cubic Cu3Si [Pm-3m] was studied in OFR2, where its electronic DOS in a window of about ±0.2 eV centered on the Fermi energy equals 0.286 states/eV per atom and its mean Fermi velocity ⟨vF⟩ equals 9.698 10⁵ m/s. tetragonal AgHf [P4/nmm] was studied in rSCAN, where its electronic DOS in a window of about ±0.2 eV centered on the Fermi energy equals 0.512 states/eV per atom and its mean Fermi velocity ⟨vF⟩ equals 4.650 10⁵ m/s. Mg4Zn3In [P4/mmm] was studied in vdW-DF-C09, where its electronic DOS in a window of about ±0.2 eV centered on the Fermi energy equals 0.327 states/eV per atom. tetragonal GaLaZn3 [I4mm] was studied in LDA, where its electronic DOS in a window of about ±0.2 eV centered on the Fermi energy equals 0.420 states/eV per atom. Within SOGGA, Hf2AlC MAX phase [P63/mmc] (on the lattice of Hf2GaC) is found to have an electronic DOS in a window of about ±0.2 eV centered on the Fermi energy of 0.289 states/eV per atom. CaMg3La2 [P4/mmm] was studied in PBEsol+SOC, where its electronic DOS in a window of about ±0.2 eV centered on the Fermi energy equals 0.950 states/eV per atom. SrAgSi3 [I4mm] (-1.2% biaxial strain in the (110) plane) was studied in PBEsol+D3(BJ), where its electronic DOS in a window of about ±0.2 eV centered on the Fermi energy equals 0.239 states/eV per atom, its ΔE vs. the undeformed cell equals 2.384 meV atom⁻¹ and its mean in-plane normal stress in the tension-positive convention equals -1.742 GPa. Ge3Sn [R3m] was studied in r²SCAN, where its electronic DOS in a window of about ±0.2 eV centered on the Fermi energy equals 0.037 states/eV per atom. Within EV93, trigonal As2Na2Sn [P-3m1] is found to have an electronic DOS in a window of about ±0.2 eV centered on the Fermi energy of 0.238 states/eV per atom. Within r²SCAN, orthorhombic B4MoTa2Zr [Pmm2] is found to have an electronic DOS in a window of about ±0.2 eV centered on the Fermi energy of 0.203 states/eV per atom. Within PBEsol, BaZrSe2 [P63/mmc] is found to have an electronic DOS in a window of about ±0.2 eV centered on the Fermi energy of 0.741 states/eV per atom. Within r²SCAN, hexagonal GeMoNi [P-6m2] is found to have an electronic DOS in a window of about ±0.2 eV centered on the Fermi energy of 1.031 states/eV per atom and a mean Fermi velocity ⟨vF⟩ of 2.514 10⁵ m/s.